First-principles data

| formula | symmetry | case | method | remark | result |
|---|---|---|---|---|---|
| amorphous InGaZnO4 | - | Ga atom (neighbours O at 1.91, 1.93, 2.05, 2.07 and 2.13 Å; H at 1.62 Å; nearest metal In at 2.97 Å; 1.62 Å from the defect) at an O vacancy with one H 3.5 Å away (charge -1; as H on metal; the missing O was bonded to 3 In and 1 Ga; the metals nearest to the vacant site are In at 1.6 Å, In at 1.8 Å, In at 2.2 Å, Zn at 3.5 Å and Ga at 3.6 Å) | DFT (r2SCAN) | not checked against measurements; a learned potential made the glass; metals trap two of the electrons, and in HSE06 such forms are almost never as stable as charge +1; without the cell's charged background, about 0.2 eV higher per unit of positive charge; with the core hole its sign may differ | initial-state Ga 1s binding-energy shift (relative to its element's mean in the defect-free film) -0.18 eV; initial-state Ga 1s binding-energy shift (relative to the same atom without the defect) 0.09 eV |
| ruthenium monosilicide | Pm-3m, No. 221 | [001] shear on (110) at fixed hydrostatic p = 4 GPa, other σij relaxed, σ and ε taken with respect to the unsheared state at p | DFT (r2SCAN) | past the first instability in r2SCAN | distance between the Ru-Si neighbours that the load stretches most (at 14% shear strain) 2.723 Å; distance between the Ru-Si neighbours that the load stretches most (at 17.5% shear strain) 2.790 Å; distance between the Ru-Si neighbours that the load stretches most (at 21% shear strain) 2.861 Å; distance between the Ru-Si neighbours that the load stretches most (at 24.5% shear strain) 2.933 Å; distance between the Ru-Si neighbours that the load stretches most (at 28% shear strain) 3.006 Å; distance between the Ru-Si neighbours that the load stretches most (at 31.5% shear strain) 3.078 Å |